Simulation summary

an interstitial O2 molecule in amorphous In-Zn oxide (In:Zn = 1:1), at a site beside a void where it rests at charge 0 as a triplet O2 molecule, with O bonded to no metal, and O bonded to no metal by DFT-r2SCAN (remark: a learned potential made the glass; not checked against measurements, and a related check on crystals missed; one site in one model) => E$_{CBM}$ - E(0/-1) 1.73 eV
N_O in amorphous In-Ga-Zn-O (In:Ga:Zn = 1:4:1), at an O site originally bonded to Ga at 1.83 Å, Ga at 1.87 Å, Ga at 1.97 Å by DFT-r2SCAN (remark: a learned potential made the glass; not checked against measurements, and a related check on crystals missed; a single hole may be bound too weakly; one site in one model) => E$_{CBM}$ - E(+1/0) 1.26 eV, E$_{CBM}$ - E(0/-1) 0.96 eV, E(+1/0) - E$_{VBM}$ 0.57 eV, E(0/-1) - E$_{VBM}$ 0.86 eV